Crystal	System	Functional	Remark	Result
single F atom inserted into amorphous Mo2C	one cell, most stable site, distances to neighboring Mo atoms 2.22, 2.23, 2.23 and 2.26 Å, without ZPE correction	r2SCAN meta-GGA	not checked against measurements; a most stable site has a host atom moved to another place, and a lower one may have been missed; a learned potential made the glass	solution energy E_sol at the lowest-energy site (per atom, referenced to F2 gas) -1.42 eV
an extra B atom in amorphous Ta2N	in one cell, at the most stable site, with nearby atoms Ta 2.18, Ta 2.21, Ta 2.29, Ta 2.33, Ta 2.40, Ta 2.62 Å away, without zero-point energy	RPBE on rescaled r2SCAN geometries	not checked against measurements; a learned potential made the glass	solution energy at the most stable site (per atom, from α-rhombohedral B) -1.01 eV